- Ca3Cu2Si2 [Immm, No. 71], (001) surface plane: r2SCAN work function φ 2.36 eV
- YbPt2Si2 [I4/mmm, No. 139], (103) surface plane: r2SCAN work function φ 4.18 eV